The recoil ejection of SiHCl from the surface of hydrogen-terminated Si0.5Ge0.5 (100)-(2×1) with singly capped dimer atoms, modified by adding 3.3 × 10¹⁴ cm⁻² of HCl (T = 0 K, supercell area 1.22 nm², one trajectory following a 5.953 eV outward normal recoil of the whole SiHCl species, with its Si atom 3.49 Å deeper than the topmost atom and 2 Si–Ge bonds to the surface) was studied in r²SCAN molecular dynamics, where its displacement of the most displaced slab atom as the departing SiHCl clears the surface equals 0.94 Å.
The recoil ejection of OH from the surface of OH,H-passivated GaAs(110) (1 OH per outermost Ga, 1 H per outermost As) (single 4.743 eV recoil event, entire OH fragment knocked perpendicularly away from the surface, initially held by 1 O–Ga bond with its O atom 0.49 Å lower than the highest atom, lateral cell area 1.35 nm², 0 K) was studied in r²SCAN molecular dynamics, where its displacement of the most displaced slab atom as the departing OH clears the surface equals 0.75 Å.